* Mg5SrTe2Se4 (C2): HSE enthalpy of mixing ΔH_mix from the C2/m end members SrMg5Te6 and SrMg5Se6 25.65 meV atom⁻¹